Computed values

Calculations on H_i near the m-ZrO₂(001)/a-SiO₂ interface (0.1 Å into the amorphous SiO2 from interface 1, bonded to 1 O at charge +1, bonded to 1 Si + 1 Zr at charge -1) with HSE (remark: one site in one model; a metastable level; the H stays a proton, with its electrons on the stack's own atoms; a charge may be bound only by the small cell; this method missed its lab check; includes rebonding) yield a vertical level above valence band of monoclinic ZrO2 (charge -1 to 0) of 0.43 eV, a relaxation energy after the vertical transition (charge -1 to 0) of 3.28 eV and a mass-weighted displacement ΔQ between the charge states (0/-1) of 6.3 amu^½ Å.